First-principles data

trigonal CsW₃Cl₉ [P-3], (0001) in-plane biaxial strain of -1.6% by GGA-PBEsol -> energy relative to the unstrained cell 0.812 meV/atom, mean in-plane stress, positive in tension 0.128 GPa
MgMn4S6 [R-3], -3.6% biaxial strain in the (0001) plane by PET-OMat-S (machine-learned potential) -> energy relative to the unstrained cell 8.149 meV/atom, mean in-plane stress, positive in tension -1.598 GPa
rhombohedral Tl₃AsSe₃ [R3m], (10-10) in-plane biaxial strain of +2% by GGA-PBE -> energy relative to the unstrained cell 0.876 meV/atom, mean in-plane stress, positive in tension 0.219 GPa
ScInN2 [R-3m], -2.4% biaxial strain in the (0001) plane by GGA-PBEsol (remark: doubtful) -> energy relative to the unstrained cell 20.31 meV/atom
rhombohedral Pb₄SSe₃ [R-3m], -1% [11-20] uniaxial strain by GFN1-xTB (tight binding) -> energy relative to the unstrained cell 0.429 meV/atom, uniaxial stress, positive in tension -0.562 GPa
Cd3Zn3S5Se [Cm], +1% biaxial strain in the (001) plane by Stillinger-Weber (force field) -> energy relative to the unstrained cell 1.895 meV/atom, mean in-plane stress, positive in tension 1.335 GPa
monoclinic Al₃GaO₆ [Cm], +4.5% biaxial strain parallel to (010), zero out-of-plane strain by PET-OMAD-S (machine-learned potential) -> energy relative to the unstrained cell 50.48 meV/atom, mean in-plane stress, positive in tension 16.65 GPa
trigonal SrMg₂Bi₂ [P-3m1], -1.2% [11-20] uniaxial strain by DFT-LDA -> energy relative to the unstrained cell 0.886 meV/atom, uniaxial stress, positive in tension -0.778 GPa
tetragonal Cd₂SSe [P-4m2], (001) in-plane biaxial strain of -3% by Stillinger-Weber (force field) -> energy relative to the unstrained cell 16.42 meV/atom, mean in-plane stress, positive in tension -3.448 GPa
CsCl-type RuSi [Pm-3m], -3% uniaxial strain along [001] by PET-MAD-S 1.6 (machine-learned potential) -> energy relative to the unstrained cell 14.25 meV/atom, uniaxial stress, positive in tension -12.51 GPa
monoclinic CdZnCl₄ [C2/m], [010], [001] shear strain component = +1.5% by MACE-MPA-0+D3(BJ) (machine-learned potential) -> energy relative to the unstrained cell 0.320 meV/atom, shear stress 0.297 GPa
tetragonal InBN₂ [P-4m2], +1% [110] uniaxial strain by GGA-PBE -> energy relative to the unstrained cell 0.619 meV/atom, uniaxial stress, positive in tension 2.066 GPa